Calculated properties

With HSE06, we obtain for an interstitial Fe atom in monoclinic HfO₂ [P2₁/c, no. 14] (charge +3, spin 3/2, about Ci symmetry, nucleus: Fe with 4 O at 1.81 to 1.85 Å and 2 Hf at 2.58 to 2.59 Å, part of the defect and with the most spin) (remark: transition-metal guests' couplings missed their lab check; the orbital term is left out, and may be large) a ⁵⁷Fe Fermi contact coupling of 1.42 MHz and an anisotropic ⁵⁷Fe hyperfine coupling constant b (A∥ = a + 2b) of -5.61 MHz.